| compound | case | theory | remark | result |
|---|---|---|---|---|
| clean, 2×1-reconstructed (001) face of silicon | band of the wag of GeH2 bonded to Ge (mixed with the rock of GeH2 bonded to Ge; the lower in wavenumber of 2 such; one mode per cell) at the reacting site after the step Ge2H6(g) → Ge2H5* + H* (at the two atoms of one dimer (bare Ge and bare Ge)), cell area 2.4 nm² | r²SCAN+rVV10 | the product may have lower forms | harmonic wavenumber 486 cm-1; harmonic wavenumber with D in place of H 348 cm-1 |
| low-cristobalite SiO2(101) (single-silanol coverage: 4.9 nm⁻²) | band of the Si-O stretch of OH bonded to Si (the lower in wavenumber of 2 such; 2 modes per cell) at the reacting site after the step O-Ru(C5H5)(CO)2* + H2O → O-Ru(OH)(CO)2* + CpH (earlier: RuCpEt(CO)2 binds at O-H and loses Et as C2H6), cell area 1.6 nm² | rev-vdW-DF2 | such values missed their lab check in r2SCAN+rVV10; the product may have lower forms | harmonic wavenumber (intensity-weighted mean) 894 cm-1 |